With DFT-r2SCAN, we obtain for the 90° Shockley partial in BN in F-43m (Burgers vector b = 1/6⟨112⟩, ξ = ⟨110⟩, glide on (111), lowest-energy core configuration among those tried, dipole supercell, d_core–core = 12 Å) (remark: not checked against measurements) a shortest B-N bond (at the B core) of 1.44 Å, a longest B-N bond (at the B core) of 1.87 Å and a B-B bond length (at the B core) of 1.77 Å. With HSE06-D3(BJ)//r²SCAN+rVV10, we obtain for the reaction OH* + aniline → NHPh* + H2O (surface group's replacement) on hydroxylated monoclinic-phase ZrO2 (-111), bridging OH site density 4.5 per nm² (cell cross-section 1.33 nm² parallel to the surface) (remark: not checked against measurements; the barrier may be largely the molecule's release from another site; the product isn't quite the equation's) an activation barrier (from the adsorbed state) of 0.19 eV, a transition-state energy (relative to the separated reactants) of -1.37 eV, a reverse barrier (from the adsorbed products) of 0.03 eV and an overall barrier (largest rise from any state to a later one, desorption included) of 1.38 eV. With r²SCAN on r²SCAN+rVV10 geometries, we obtain for a C atom (bonded to 2 H and 2 F) of intact adsorbed CH2F2 on amorphous Al2O3 with 7.2 OH per nm² (coverage 0.90 per nm²) (remark: one small patch, and a learned potential made the glass; the surface is metastable, as it has a lower form; less sure, as electrons probably drifted into a level that the hole pulls down) a Bader charge of C (with the core hole, counting its charge) of 0.19 e and an adsorbate's gain of Bader electrons with the core hole (which overstates the charge transfer) of 0.14. Calculations on polar orthorhombic (Pca21) ZrO2 with Ce on 18.8% of the cation sites (σ = 0, single SQS configuration, Zr26Ce6O64) with r²SCAN+rVV10 yield a density of 6.218 g/cm³ and an effective polar phonon frequency of 270 cm-1. Calculations on the reaction Ru(EtCp)(dmpd) → Ru(EtCp)* + dmpd* (Ru(EtCp)(dmpd) = (2,4-dimethylpentadienyl)(ethylcyclopentadienyl)ruthenium) at a full inhibitor layer of trimethoxy(propyl)silane (bound by Si(nPr)(OMe)3 → SiC5H13O2* + CH3O*; 1.7 per nm²) on bare TiN(100) (1.78 nm² cell, gas at 10 Pa) with transition-state theory on rev-vdW-DF2//r²SCAN+rVV10 (remark: not checked against measurements; a structure isn't fully relaxed; from a constrained structure, not a true saddle; its electronic state is in doubt; with estimated vibrations) yield a log10 of the rate constant of the reaction from the adsorbed state in s⁻¹ (250 °C) of -37.8. Calculations on the aqueous conversion of [Cu(C6H4NO2)(H2O)] (distorted T-shaped, singlet, ligand bound by 1 carboxyl O and 1 ring N) to [Cu(C6H4NO2)(H2O)3] (tetrahedral, singlet, ligand bound by 1 ring N) (balanced by liquid water; ligand, in any protonation state: picolinate) with r²SCAN-D4/SMD//B3LYP-D4 with no outer waters (remark: not checked against measurements; a structure keeps a stray imaginary mode) yield a standard Gibbs energy change at 25 °C of 26.7 kJ/mol. With HSE06-D3(BJ)//r²SCAN+rVV10, we obtain for the reaction Zn* + F* + Hacnac(g) → Zn(acnac)* + HF(g) (acnac = 4-iminopent-2-en-2-olate) at a top Zn atom (originally bonded to 4 F and 1 O) on fluorinated wurtzite ZnO (10-10) surface with an F coverage of 11.9 nm⁻² (simulation cell with a 1.34 nm² cross-section parallel to the surface) (remark: not checked against measurements; the surface is metastable, as it has a lower form) a reaction energy of the ligand's uptake of -0.54 eV. With HSE06 on r²SCAN+rVV10 geometries, we obtain for P21/c ZrO2 with 12.5% of the cations replaced by Bi, charge-balanced by O vacancies at 3.12% site concentration (σ = 0, single SQS configuration, Zr28Bi4O62) (remark: not checked against measurements; the monoclinic phase is strongly distorted) a calculated band gap (counting any defect levels) of 3.60 eV.